1. hydroxylated m-HfO₂(1̄11) (2.3 terminal OH and 2.3 μ-OH per nm²), band of the O-H stretch of OH bonded to Hf (one mode per cell) at the reacting site before the step O-H* + SiMe2(NMe2)2 → O-SiMe2(NMe2)* + HNMe2, A_cell = 1.3 nm²: r²SCAN+rVV10 (remark: such values missed their lab check in r2SCAN+rVV10) harmonic frequency 3809 cm-1, ν_anh (Morse estimate) 3623 cm-1, harmonic frequency with H replaced by D 2772 cm-1
2. Si, tin-boron pair (SnSi–BSi), charge -1, C3v symmetry, local vibrational mode: the 2nd highest of 2: RPBE at r²SCAN's lattice vibrational wavenumber in the harmonic approximation using a cell with 64 sites and a single k point 542 cm-1
3. SiO₂ (amorphous, surface OH: 4.1 nm⁻²), band of the antisymmetric C-H stretch of CH2 bonded to two C (mixed with the antisymmetric C-H stretch of CH2 bonded to C and Si; one mode per cell) at the reacting site after the step O-H* + Si(nPr)(OMe)3 → O-Si(nPr)(OMe)2* + MeOH, A_cell = 1.5 nm²: r²SCAN+rVV10 (remark: such values missed their lab check in r2SCAN+rVV10; one small patch, and a learned potential made the glass; the product may have lower forms) harmonic frequency 3052 cm-1, ν_anh (Morse estimate) 2921 cm-1, harmonic frequency with H replaced by D 2261 cm-1
4. hydroxylated α-Al₂O₃(0001) (15.3 bridging OH/nm²), band of the O-H stretch of hydrogen-bonded OH bonded to two Al (2 modes per cell) at the reacting site before the step O-H* + HfI4 → O-HfI3* + HI, A_cell = 1.4 nm²: rev-vdW-DF2 (remark: such values missed their lab check in r2SCAN+rVV10) harmonic vibrational frequency (intensity-weighted average) 3425 cm-1
5. β-Si3N4(0001) with 6.0 NH2 and 6.0 NH per nm², band of the symmetric N-H stretch of hydrogen-bonded NH2 bonded to Hf and Si (one mode per cell) at the reacting site before the step N-HfCl3* + NH3 → N-HfCl2(NH2)* + HCl (earlier: HfCl4 binds at N-H and loses Cl as HCl), 1.5 nm² cell: r²SCAN+rVV10 (remark: such values missed their lab check in r2SCAN+rVV10) harmonic frequency 3379 cm-1, harmonic frequency with H replaced by D 2446 cm-1
6. gallium nitride (GaN), hydrogen-sulfur pair (Hᵢ–S_N), charge 0, Cs symmetry, local vibrational mode: the highest of 3, mainly a stretch of Ga-H: HSE06 at r²SCAN's lattice harmonic vibrational frequency 1881 cm-1
7. gaseous SiH2F⁻, singlet, anion of: fluorosilyl radical: ωB97X-D3(BJ) harmonic vibrational frequency of mode 1 of 6 (ascending order) 662 cm-1, harmonic vibrational frequency of mode 2 of 6 (ascending order) 754 cm-1, harmonic vibrational frequency of mode 3 of 6 (ascending order) 817 cm-1, harmonic vibrational frequency of mode 4 of 6 (ascending order) 971 cm-1, harmonic vibrational frequency of mode 5 of 6 (ascending order) 1858 cm-1, harmonic vibrational frequency of mode 6 of 6 (ascending order) 1876 cm-1
8. gaseous NH2Cl⁻, doublet, in loosely held pieces, anion of: chloroamine: ωB97X-D3(BJ) harmonic vibrational frequency of mode 1 of 6 (ascending order) 164 cm-1, harmonic vibrational frequency of mode 2 of 6 (ascending order) 263 cm-1, harmonic vibrational frequency of mode 3 of 6 (ascending order) 468 cm-1, harmonic vibrational frequency of mode 4 of 6 (ascending order) 1577 cm-1, harmonic vibrational frequency of mode 5 of 6 (ascending order) 3248 cm-1, harmonic vibrational frequency of mode 6 of 6 (ascending order) 3438 cm-1